With DFT (r2SCAN), we obtain for the (1 0 0) facet of NaMg2InSe4 (space group I-42m) (9.4 Å slab) a calculated bandgap energy of 1.74 eV.

With DFT (PBEsol), we obtain for the (1 1 0) facet of La3AuZn2 (space group P4/mmm) (5.3 Å slab) a calculated bandgap energy of 0.00 eV.

With hybrid DFT (HSE06), we obtain for Li3TeF (space group Pm-3m) a calculated bandgap energy of 3.61 eV.

With hybrid DFT (HSE06), we obtain for the (1 1 1) facet of Sc6Al2O (space group Fm-3m) (20.2 Å slab) a calculated bandgap energy of 0.00 eV.

With vdW-DF-cx, we obtain for the (0 1 0) facet of NbWPd2Si2 (space group P21/m) (3.7 Å slab) a calculated bandgap energy of 0.00 eV.

Calculations on the (0 1 0) facet of Pb2HgS3 (space group C2/m) (14.8 Å slab) with HISS+SOC yield a calculated bandgap energy of 1.53 eV.

Calculations on Rb2PdCl3I (space group Amm2) with DFT (PBEsol) yield a calculated bandgap energy of 1.07 eV.

With r2SCAN+SOC, we obtain for the (1 1 1) facet of Sc6In2N (space group Fm-3m) (15.4 Å slab) a calculated bandgap energy of 0.00 eV.